DFT results

According to PBEsol on rescaled r2SCAN geometries, niobium monophosphide (I4<sub>1</sub>md) (remark: not checked against measurements) has a bulk Sharvin conductance per unit area in the [110] direction at 300 K of 0.0720 ×10¹⁵ S/m².

According to r²SCAN, ruthenium monoaluminide (Pm-3m) (remark: not checked against measurements) has a bulk Sharvin conductance per unit area in the [100] direction at 300 K of 1.27 ×10¹⁵ S/m².

According to RPBE on rescaled r2SCAN geometries, metallic silver (Fm-3m) (remark: not checked against measurements) has a bulk Sharvin conductance per unit area in the [1-10] direction at 300 K of 0.867 ×10¹⁵ S/m².

At the RPBE on rescaled r2SCAN geometries level, CoSi (P213) (remark: not checked against measurements) shows a bulk Sharvin conductance per unit area in the [110] direction at 300 K of 0.0755 ×10¹⁵ S/m².

At the PBEsol + non-self-consistent spin-orbit coupling on rescaled r2SCAN geometries level, Au (Fm-3m) (remark: not checked against measurements) shows a bulk Sharvin conductance per unit area in the [110] direction at 300 K of 0.917 ×10¹⁵ S/m².

At the r²SCAN level, cobalt disilicide (Fm-3m) (remark: not checked against measurements) shows a bulk Sharvin conductance per unit area in the [1-10] direction at 300 K of 0.799 ×10¹⁵ S/m².

According to r²SCAN, columbium (Im-3m) (remark: not checked against measurements) has a bulk Sharvin conductance per unit area in the [10-1] direction at 300 K of 1.85 ×10¹⁵ S/m².

At the r²SCAN level, aluminium (Fm-3m) (remark: not checked against measurements) shows a bulk Sharvin conductance per unit area in the [110] direction at 300 K of 1.37 ×10¹⁵ S/m².